{"formula": "Sc2Te3(010) surface", "sg": "Immm, orthorhombic", "case": "d_slab = 11.5 Å", "xc": "vdW-DF-cx", "remark": "doubtful: it includes the strain energy of another functional's geometry", "surface energy [J/m2]": 0.4}
{"formula": "C2I6SiY6", "sg": "C2/m, monoclinic", "xc": "SevenNet-l3i5 (machine-learned potential)", "remark": "doubtful: it includes the strain energy of another functional's geometry", "formation energy [eV/atom]": -1.1}
{"formula": "Nb3WSi2C6", "sg": "P3m1", "case": "neutral Si vacancy (site 1 of 2), 36-atom cell", "xc": "HSE", "density of states within about 0.4 eV of the Fermi level [states/eV per atom]": 0.327}
{"formula": "Sr8Ag", "sg": "I4/mmm", "case": "(001) surface, 6.6 Å film", "xc": "HISS", "remark": "doubtful: it includes the strain energy of another functional's geometry", "surface energy [J/m2]": 0.3}
{"formula": "Ge3Pb2Sn3", "sg": "C2, monoclinic", "xc": "SevenNet-l3i5 (machine-learned potential)", "volume [Å³/atom]": 33}
{"formula": "Pt2W(001) surface", "sg": "Cmcm, orthorhombic", "case": "d_slab = 9.0 Å", "xc": "r²SCAN", "surface energy [J/m2]": 2.1}
{"formula": "HgGeSb2", "sg": "I-42d", "case": "(110) surface, 6.7 Å film", "xc": "r²SCAN", "mean distance to the nearest neighbour [Å]": 2.656, "distance between the film's outermost nuclei [Å]": 5.300, "shortest distance between two atoms [Å]": 2.572}
{"formula": "BiO5RbSr2", "sg": "Immm, orthorhombic", "case": "N atom occupying an O lattice site (6-fold site), 1/20 substitution", "xc": "WC", "remark": "doubtful: it includes the strain energy of another functional's geometry", "substitution energy [eV]": 4.7}
{"formula": "Nb4AsP3", "sg": "Pm", "case": "neutral P vacancy (site 3 of 6), 32-atom cell, from the pure elements", "xc": "HSE", "remark": "doubtful: it includes the strain energy of another functional's geometry", "formation energy [eV]": 4.7}
{"formula": "CdMg2Te4Zn", "sg": "R3m, rhombohedral", "xc": "r²SCAN", "formation energy [eV/atom]": -0.8}
{"formula": "Heusler Co2GaMn", "case": "Zn atom occupying a Co lattice site, 1/16 substitution", "xc": "r²SCAN", "substitution energy [eV]": 0.0}
{"formula": "Sr6GeN2", "sg": "C2/m", "xc": "PET-OMAD-S (machine-learned potential)", "volume [Å³/atom]": 30}
{"formula": "Cs2AgAs", "sg": "Cmcm", "case": "neutral Cs interstitial, 32-atom cell, from the pure elements", "xc": "SCAN", "remark": "doubtful: it includes the strain energy of another functional's geometry", "formation energy [eV]": 2.3}
{"formula": "Ta2W", "sg": "Cmcm", "case": "(110) surface, 9.4 Å film", "xc": "HISS", "work function [eV]": 3.7}
{"formula": "Al5CuHf", "sg": "P4/mmm, tetragonal", "case": "neutral interstitial B atom, supercell size: 28 atoms", "xc": "HSE", "density of states within about 0.4 eV of the Fermi level [states/eV per atom]": 0.339}
{"formula": "alpha-ClNZr", "sg": "Pmmn, orthorhombic", "case": "two-dimensional (2D) nanosheet, layer count 2", "xc": "r2SCAN+D3(BJ)", "cleavage energy [J/m2]": 0.2}
{"formula": "Mg6NiO8", "sg": "Fm-3m, cubic", "xc": "GGA-PBEsol", "electron effective mass [m_e]": 0.97}
{"formula": "TiTaCo2Al4", "sg": "P4mm", "case": "Zn substituting for Al (next to 4 Co and 4 Ti), 6.25% Zn", "xc": "HISS", "density of states within about 0.4 eV of the Fermi level [states/eV per atom]": 0.387}
{"formula": "TiPt2S5Se", "sg": "P3m1", "case": "I substituting for Se, 1 in 4", "xc": "r2SCAN+D3(BJ)", "computed widest gap near the Fermi level [eV]": 0.316, "computed gap between filled and empty levels [eV]": 0.000}
{"formula": "BPd6Y2", "sg": "P4/mmm, tetragonal", "case": "neutral Pd monovacancy (12-fold site), supercell size: 36 atoms", "xc": "r²SCAN", "density of states within about 0.4 eV of the Fermi level [states/eV per atom]": 0.343}
{"formula": "beta-Ga2O3", "sg": "C2/m", "case": "Ni substituting for Ga (6-fold site), 25% Ni", "xc": "HISS", "remark": "doubtful: the cells may differ in a second way, such as a distortion that only some of them made, so their differences needn't come from the stated change", "computed widest gap near the Fermi level [eV]": 2.451, "computed gap between filled and empty levels [eV]": 2.451, "experiment": "undoped Ga2O3 (C2/m): band gap 4.8 eV"}
{"formula": "Co3Ge2Ru3Si", "sg": "P-62m, hexagonal", "xc": "PET-OMat-S (machine-learned potential)", "remark": "doubtful: the cell and its end members may not have kept one structure", "energy of mixing from Ru6Ge2Si and Co6Ge2Si in the P-62m structure [meV/atom]": 20.95}
{"formula": "GePtZr", "sg": "Pnma, orthorhombic", "xc": "r²SCAN", "formation energy [eV/atom]": -1.1}
{"formula": "PdSe2Zr6", "case": "(10-10) slab, ~13 Å thick, indexed on the ordered crystal's axes", "xc": "GGA-PBEsol", "density of states within about 0.2 eV of the Fermi level [states/eV per atom]": 1.006}
{"formula": "Ni4Sb2Y(100) surface", "sg": "P42/mnm, tetragonal", "case": "d_slab = 7.4 Å", "xc": "HSE", "work function [eV]": 4.7}
{"formula": "As3Cd4Ge4P5", "sg": "Cm, monoclinic", "xc": "PET-OMAD-S (machine-learned potential)", "shear modulus (Hill average) [GPa]": 18.08, "Young's modulus (Hill average) [GPa]": 49.25, "highest zone-centre vibration of the computed cell [cm⁻¹]": 373.6, "energy of mixing from CdGeP2 and CdGeAs2 in the Cm structure [meV/atom]": -8.392, "Poisson's ratio (Hill average)": 0.362, "longitudinal speed of sound in a polycrystal [km/s]": 4.140}
{"formula": "PdCu2Sn2", "sg": "P-6m2", "case": "(11-20) surface, 6.6 Å film", "xc": "SOGGA", "work function [eV]": 4.6}
{"formula": "double perovskite Ba2CaO6Te(110) surface", "case": "d_slab = 8.9 Å", "xc": "r²SCAN", "surface energy [J/m2]": 1.3}
{"formula": "CaN6Sc2Zr3", "sg": "P-1, triclinic", "case": "neutral Zr monovacancy (site 1 of 2), supercell size: 36 atoms", "xc": "r2SCAN+D3(BJ)-ATM", "density of states within about 0.4 eV of the Fermi level [states/eV per atom]": 0.122}
{"formula": "MgPb5S2Se3Te", "sg": "I4mm, tetragonal", "xc": "HSE", "remark": "doubtful: the cell and its end members may not have kept one structure", "energy of mixing from Pb5MgSe3S3 and Pb5MgTe3Se3 in the P4/mmm structure [meV/atom]": 10.43}
{"formula": "PdSi2", "sg": "Pnnm, orthorhombic", "xc": "GGA-PBEsol", "remark": "doubtful: the k-mesh, or the interpolation on it, may be too coarse", "density of states within about 0.4 eV of the Fermi level [states/eV per atom]": 0.319}
{"formula": "Pd8PtSn2(001) surface", "sg": "Immm, orthorhombic", "case": "d_slab = 17.8 Å", "xc": "r2SCAN+SOC", "density of states within about 0.2 eV of the Fermi level [states/eV per atom]": 0.549}